Simulation summary

Task: estimate the transition-state theory on RPBE with r2SCAN+rVV10's prefactor result for a single Sn adatom at an A step (with a square microfacet) of Zn(0001) (remark: the same calculation in r2SCAN+rVV10 missed its lab check on barriers).
Answer: rate per path of descending the step by a hop (25 °C) 7.6e+10 s⁻¹

Task: estimate the transition-state theory on r2SCAN+rVV10 result for a single Al adatom at an A step (with a square microfacet) of Ag(111) (remark: this method missed its lab check on barriers; the adatom is metastable, as it's lower once it enters or rearranges the surface).
Answer: rate per path of descending the step by a hop (25 °C) 980000 s⁻¹, rate per path of descending the step by a hop (100 °C) 2e+07 s⁻¹, rate per path of descending the step by a hop (250 °C) 6.2e+08 s⁻¹ and rate per path of descending the step by a hop (400 °C) 4.2e+09 s⁻¹